According to r2SCAN meta-GGA, NiCoSi₄ (space group I4₁/amd) has a ΔE_f of -0.4 eV per atom.
According to r2SCAN meta-GGA, ordered Ga₁.₅Al₀.₅O₃ (space group Cm) has a ΔE_f of -2.4 eV per atom.